First-principles data

When Sr5Au2O8 [I4/mmm, #139] is calculated with PBEsol+D3(BJ) (remark: doubtful: it includes the strain energy of another functional's geometry), the formation enthalpy is -2.27 eV per atom.

We ran SevenNet-0 (machine-learned potential) on ordered Hf1.75Ti0.25CoAu [Cm, #8] and found that its formation enthalpy is -0.44 eV per atom.

We ran DFT-LDA on Tl3ClBr2 [Immm, #71] (remark: doubtful: it includes the strain energy of another functional's geometry) and found that its formation enthalpy is -0.91 eV per atom.

When Fe6CoNi3 [P4mm] is calculated with rev-vdW-DF2 (remark: doubtful: it includes the strain energy of another functional's geometry), the formation enthalpy is 0.02 eV per atom.

We ran MS-PBEl on a 2D sheet of TaSn2S4Se2 [Cm, #8] (1L nanosheet) (remark: doubtful: it includes the strain energy of another functional's geometry) and found that its formation enthalpy is -0.47 eV per atom.

When a 2D sheet of tolbachite (copper(II) chloride) [C2/m, #12] (1L nanosheet) is calculated with DFT-LDA (remark: doubtful: it includes the strain energy of another functional's geometry), the formation enthalpy is -0.57 eV per atom.

When W2Co3Pt4 [C2/m, #12] is calculated with DFT (r2SCAN) (remark: doubtful), the formation enthalpy is -0.16 eV per atom.

When Zr6IrSb2 [P-62m, #189] is calculated with TPSS (remark: doubtful: it includes the strain energy of another functional's geometry), the formation enthalpy is -0.73 eV per atom.

In the lab, Sr2SiO4 (P21/c) shows a formation enthalpy of -2329 kJ/mol, or -3.448 eV/atom (monoclinic). We ran AM05 on monoclinic strontium orthosilicate (remark: doubtful: it includes the strain energy of another functional's geometry) and found that its formation enthalpy is -3.18 eV per atom.

When Y4SiGeS2 [I-4m2] is calculated with optB88-vdW (remark: doubtful: it includes the strain energy of another functional's geometry), the formation enthalpy is -1.64 eV per atom.

When La3Ir2PtSn3 [P-62m, #189] is calculated with r2SCAN+SOC (remark: doubtful: it includes the strain energy of another functional's geometry), the formation enthalpy is -0.94 eV per atom.

When ZnIn8 [I4/mmm, #139] is calculated with PET-OMAD-S (machine-learned potential), the formation enthalpy is 0.04 eV per atom.